First-principles data

Zr6ZnGa5 (Immm)
functional: r2SCAN
absorptive part of the interband relative permittivity at 0.5 eV: 23
absorptive part of the interband relative permittivity at 0.75 eV: 25
absorptive part of the interband relative permittivity at 1 eV: 20
absorptive part of the interband relative permittivity at 1.25 eV: 18
absorptive part of the interband relative permittivity at 1.5 eV: 21
absorptive part of the interband relative permittivity at 2 eV: 18